DFT results

- amorphous multicomponent oxide with In, Ga and Zn cations in a mole ratio of 2:3:1, O atom (bonded to 1 In and 2 Ga; 2.72 Å from the defect) at an O vacancy holding one H (charge -1; as H on metal; the missing O was bonded to 3 In and 1 Ga; nearest metals Ga at 2.0 Å, In at 2.3 Å, In at 2.3 Å, In at 2.4 Å and Ga at 2.8 Å): HSE06 on r²SCAN geometries (remark: such values missed their lab check; a learned potential made the glass; it may ionize in a larger cell; metals trap two of the electrons, and in HSE06 such forms are almost never as stable as charge +1; includes a lasting rearrangement of the glass) NQCC C_Q for ¹⁷O 5.87 MHz
- amorphous multicomponent oxide with In, Ga and Zn cations in a mole ratio of 1:4:1, O atom (bonded to 1 In and 2 Ga at 1.85 to 2.13 Å), pristine, quenched model 4: r²SCAN with semicore states (remark: such values missed their lab check; a learned potential made the glass) NQCC C_Q for ¹⁷O 5.51 MHz
- amorphous multicomponent oxide with In, Ga and Zn cations in a mole ratio of 3:1:2, O atom (bonded to 4 In and 1 Zn; to 3 In and 1 Zn without the defect; 3.10 Å from the defect) at an O vacancy holding two H (charge +2; as one H on metal and a hydroxyl; the missing O was bonded to 4 In; nearest metals In at 2.1 Å, In at 2.3 Å, In at 2.3 Å, In at 2.6 Å and Ga at 3.5 Å): LAK on r²SCAN geometries (remark: such values missed their lab check; a learned potential made the glass) NQCC C_Q for ¹⁷O 1.83 MHz
- amorphous gallium zinc oxide with an atomic Ga:Zn ratio of 1:5, O atom (bonded to 3 Ga at 1.83 to 1.90 Å), pristine, quenched model 5: LAK on r²SCAN geometries (remark: such values missed their lab check; a learned potential made the glass) NQCC C_Q for ¹⁷O 5.24 MHz
- amorphous gallium zinc oxide with an atomic Ga:Zn ratio of 2:1, O atom (bonded to 2 Ga and 1 Zn; 2.45 Å from the defect) at an O vacancy with one H 2.0 Å away (charge -1; as H on metal; the missing O was bonded to 2 Ga and 2 Zn; the metals nearest to the vacant site are Ga at 1.5 Å, Zn at 1.6 Å, Ga at 2.0 Å, Zn at 2.7 Å and Zn at 2.8 Å): HSE06 on r²SCAN geometries (remark: such values missed their lab check; a learned potential made the glass; metals trap two of the electrons) NQCC C_Q for ¹⁷O 5.37 MHz
- amorphous multicomponent oxide with In, Ga and Zn cations in a mole ratio of 10:1:1, O atom (bonded to 4 In; 2.53 Å from the defect) at an O vacancy (charge +2; the missing O was bonded to 2 In and 1 Ga; nearest metals Ga at 1.3 Å, In at 2.4 Å, In at 2.5 Å, Zn at 2.9 Å and In at 3.3 Å): LAK on r²SCAN geometries (remark: such values missed their lab check; a learned potential made the glass; includes a lasting rearrangement of the glass) NQCC C_Q for ¹⁷O 2.93 MHz
- amorphous indium zinc oxide with an atomic In:Zn ratio of 2:1, O atom (bonded to 4 In; 3.27 Å from the defect) at an O vacancy holding one H (charge +1; as H on metal; the missing O was bonded to 2 In and 2 Zn; nearest metals Zn at 2.2 Å, Zn at 2.3 Å, In at 2.3 Å, In at 2.6 Å and In at 3.0 Å): HSE06 on r²SCAN geometries (remark: such values missed their lab check; a learned potential made the glass) NQCC C_Q for ¹⁷O -1.59 MHz
- amorphous In-Ga oxide (In:Ga = 3:1), O atom (bonded to 3 In; 3.94 Å from the defect) at interstitial H (charge +1; as a hydroxyl; nearest metals Ga at 2.5 Å, In at 2.6 Å, In at 2.9 Å, In at 3.0 Å and In at 3.1 Å): r²SCAN (remark: such values missed their lab check; a learned potential made the glass) NQCC C_Q for ¹⁷O 4.78 MHz, quadrupolar asymmetry 0.37
- amorphous indium gallium oxide with an atomic In:Ga ratio of 1:1, O atom (bonded to 2 In and 1 Ga; 3.67 Å from the defect) at interstitial H (charge -1; as a hydroxyl; nearest metals Ga at 2.4 Å, In at 2.7 Å, In at 2.8 Å, Ga at 3.0 Å and Ga at 3.1 Å): r²SCAN (remark: such values missed their lab check; a learned potential made the glass; it may ionize in a larger cell; metals trap two of the electrons, and in HSE06 such forms are almost never as stable as charge +1) NQCC C_Q for ¹⁷O 4.14 MHz, quadrupolar asymmetry 0.64
- amorphous In-Zn oxide (In:Zn = 5:1), O atom (bonded to 3 In at 2.03 to 2.11 Å), defect-free, quenched sample 5: r²SCAN with semicore states (remark: such values missed their lab check; a learned potential made the glass) NQCC C_Q for ¹⁷O 2.78 MHz
- amorphous multicomponent oxide with In, Ga and Zn cations in a mole ratio of 5:1:3, O atom (bonded to 4 In; to 4 In and 1 Zn without the defect; 3.47 Å from the defect) at an O vacancy holding two H (charge 0; as two H on metals; the missing O was bonded to 2 In and 2 Zn; nearest metals In at 2.1 Å, Zn at 2.3 Å, In at 2.4 Å, Zn at 2.6 Å and Zn at 3.7 Å): LAK on r²SCAN geometries (remark: such values missed their lab check; a learned potential made the glass) NQCC C_Q for ¹⁷O 2.17 MHz
- amorphous gallium zinc oxide with an atomic Ga:Zn ratio of 5:1, O atom (bonded to 2 Ga and 1 Zn; 3.74 Å from the defect) at interstitial H (charge -1; as a hydroxyl; nearest metals Zn at 2.2 Å, Ga at 2.6 Å, Ga at 2.7 Å, Ga at 2.8 Å and Ga at 2.9 Å): r²SCAN (remark: such values missed their lab check; a learned potential made the glass; metals trap two of the electrons; includes a lasting rearrangement of the glass) NQCC C_Q for ¹⁷O -4.15 MHz, quadrupolar asymmetry 0.83
- amorphous multicomponent oxide with In, Ga and Zn cations in a mole ratio of 5:1:6, O atom (bonded to 3 In at 2.05 to 2.16 Å), pristine, quenched model 5: r²SCAN with semicore states (remark: such values missed their lab check; a learned potential made the glass) NQCC C_Q for ¹⁷O 5.61 MHz
- amorphous multicomponent oxide with In, Ga and Zn cations in a mole ratio of 4:1:1, O atom (bonded to 4 In and 1 Ga at 2.09 to 2.54 Å), pristine, quenched model 5: LAK on r²SCAN geometries (remark: such values missed their lab check; a learned potential made the glass) NQCC C_Q for ¹⁷O -2.03 MHz
- low-density amorphous InGaZnO4 (4.75 g/cm³), O atom (neighbours Zn at 1.90 Å (which has 4 O), Zn at 1.95 Å (4 O), In at 2.08 Å (5 O), Zn at 2.15 Å (3 O); 3.63 Å from the defect) at an O vacancy with one H 4.3 Å away (charge +1; as H on metal; the missing O was bonded to 2 In and 1 Ga; the metals nearest to the vacant site are Ga at 1.9 Å, In at 2.4 Å, In at 2.9 Å, Zn at 3.3 Å and Zn at 4.0 Å): HSE06 on r²SCAN geometries (remark: such values missed their lab check; a learned potential made the glass; the sign means little, as η is near 1) NQCC C_Q for ¹⁷O -2.52 MHz, quadrupolar asymmetry 0.93
- amorphous multicomponent oxide with In, Ga and Zn cations in a mole ratio of 1:2:1, O atom (neighbours Ga at 1.81 Å (which has 4 O), Zn at 1.87 Å (3 O), In at 2.08 Å (5 O); 2.71 Å from the defect) at an O vacancy (charge 0; the missing O was bonded to 1 In, 1 Ga and 1 Zn; nearest metals Ga at 1.7 Å, In at 1.8 Å, Zn at 1.9 Å, Ga at 3.7 Å and In at 4.0 Å): LAK on r²SCAN geometries (remark: such values missed their lab check; a learned potential made the glass) NQCC C_Q for ¹⁷O 4.90 MHz, quadrupolar asymmetry 0.76